| Crystal | Symmetry | Case | Theory | Result |
|---|---|---|---|---|
| LiGaSeS | Cm, no. 8 | - | PET-OMAD-S (machine-learned potential) | polycrystalline transverse sound velocity 2.081 km/s; Debye temperature derived from elastic moduli 250.5 K |
| MgZnCl<sub>4</sub> | P2/m, no. 10 | 2D form, 1L | PBE+D3 | EA 3.32 eV |
| Cd<sub>2</sub>I<sub>3</sub>Cl | R-3m, no. 166 | - | PBE+D3(BJ) | E<sub>form</sub> -0.95 eV/atom |
| Mn<sub>3</sub>Co<sub>2</sub>Ni<sub>7</sub> | P2/m, no. 10 | - | r2SCAN | E<sub>form</sub> -0.16 eV/atom |